Calculated properties

1. CH3N(CH2)CHCHN(CH3)CH3* on the Ni-terminated δ-Ni2Si(100) surface (axes b < a < c): RPBE//rev-vdW-DF2 (remark: the same calculation in rev-vdW-DF2 missed its lab check) formation energy referenced to gas-phase CH4, NH3 and H2 7.69 eV
2. N_O defect in a-In-Ga-Zn-O with a cation ratio of In:Ga:Zn = 4:2:3, at an O site originally bonded to Ga at 1.80 Å, Zn at 1.89 Å, In at 2.14 Å, Fermi level at the conduction band minimum, against ½N2 and ½O2: HISS (remark: a learned potential made the glass; not checked against measurements, and a related check on crystals missed; a single hole may be bound too weakly; one site in one model) formation energy in charge state 0 5.02 eV